DFT results

Formula	Symmetry	Method	Result
Ba2ZrSnO6	Fm-3m	r²SCAN	bulk/shear modulus ratio 1.63; longitudinal speed of sound 6.65 km s⁻¹; shear wave velocity 3.86 km s⁻¹; average sound velocity 4.28 km s⁻¹; θ_Debye 524 K; κ_ph,min 1.3 W/m-K
BaPdPtAu3	P-6m2, hexagonal	r²SCAN	principal EFG component V_zz at the Ba site 11.6 ×10²¹ V/m²; EFG asymmetry parameter η at the Ba site 0.00; abs(C_Q) for Ba 66.4 MHz; max. NQR freq. (Ba) 33.2 MHz; principal EFG component V_zz at the Pd site -6.81 ×10²¹ V/m²; EFG asymmetry parameter η at the Pd site 0.00
BaSr2Ag9	R-3m, rhombohedral	r²SCAN	principal EFG component V_zz at the Ba site 10.9 ×10²¹ V/m²; EFG asymmetry parameter η at the Ba site 0.00; abs(C_Q) for Ba 62.5 MHz; max. NQR freq. (Ba) 31.2 MHz
TlInBrCl	R3m, rhombohedral	r2SCAN+rVV10	hole effective mass in the ab plane 0.59 m_0; effective hole mass along the crystallographic c axis 0.24 m_0
Ge3SCl4	Cc	r2SCAN+rVV10	principal EFG component V_zz at the S site -11.0 ×10²¹ V/m²; EFG asymmetry parameter η at the S site 0.33; abs(C_Q) for S 18.5 MHz; max. NQR freq. (S) 9.41 MHz
Ir4CuAl5	P4/mmm	r²SCAN	volume 13.3 Å^3/atom
Bi5CuS8	C2, monoclinic	r²SCAN	Bi 6s orbital occupancy per atom 1.9; normalized first moment of the occupied Bi 6s projected density of states about the VBM -10.85 eV; Bi 6p orbital occupancy per atom 2.2; Cu 3d orbital occupancy per atom 9.7; normalized first moment of the occupied Cu 3d projected density of states about the VBM -1.54 eV; S 3p orbital occupancy per atom 4.7
Ac3NiGa2O9	P-3m1, trigonal	r2SCAN+U	magnetization 0.064 T; degree of spin polarisation at the Fermi energy 100 %